Computed values

rev-vdW-DF2 gives a sheet of 1T-SnSSe (3-layer) a conduction-band effective mass of 0.37 m₀.
GGA-PBE gives ScBS2O in Cc a conduction-band effective mass of 1.88 m₀.
r²SCAN gives orthorhombic perovskite BaHfS3 a conduction-band effective mass of 0.31 m₀.
rev-vdW-DF2 predicts that a sheet of indium sulfide InS in P6_3/mmc (2-layer) has a conduction-band effective mass of 0.21 m₀.
GGA-PBEsol predicts that Sn2S3Se in R-3m has a conduction-band effective mass of 0.39 m₀.
GGA-PBEsol gives Al2In2GaP3As2 in Pm a conduction-band effective mass of 0.11 m₀.
GGA-PBE gives GeSn2N4 in I-42d a conduction-band effective mass of 0.10 m₀.
PBE+D3(BJ) gives the hafnium zirconium chloride HfZrCl8 in P2 (remark: doubtful) a conduction-band effective mass of 6.65 m₀.
GGA-PBE predicts that the indium gallium aluminum phosphide InGaAlP3 in P3m1 has a conduction-band effective mass of 0.12 m₀.
BLYP gives BiSb3Sn4O14 in R-3m (remark: doubtful) a conduction-band effective mass of 0.42 m₀.
DFT-LDA gives the lithium palladium hydride Li2PdH4 in I4/mmm a conduction-band effective mass of 0.32 m₀.
WC gives Ca6N2SbAs in Fm-3m a conduction-band effective mass of 0.19 m₀.